* CaLaAu2 in Fm-3m, #225: HSE06 hybrid DFT formation energy -0.8 eV per atom
* CoIrNi2Cu8 in I4/mmm, #139: DFT (PBEsol) formation energy 0.1 eV per atom
* B4NP3 in P3m1, #156: DFT (PBEsol) formation energy -0.3 eV per atom
* AlNb2GaSb2 in P-4m2, #115: r2SCAN meta-GGA formation energy -0.3 eV per atom
* Cu4BP in P4/mmm, #123: r2SCAN meta-GGA formation energy 0.1 eV per atom
* Sr4SSe3 in Cmmm, #65: PBEsol+D3(BJ) (remark: doubtful: it includes the strain energy of another functional's geometry) formation energy -2.2 eV per atom
* AlInS3 in Cc: DFT (PBEsol) formation energy -0.8 eV per atom
* MgAg2GeS4 in I-42m, #121: PET-OMAD-S (machine-learned potential) formation energy -0.5 eV per atom